Calculated properties

When Rb2GaF5 [P4/mmm] is calculated with PET-MAD-S 1.6 (machine-learned potential), the formation energy is -3.1 eV/atom. When SnSc4Te7 [P-3m1] is calculated with rVV10, the formation energy is -1.0 eV/atom.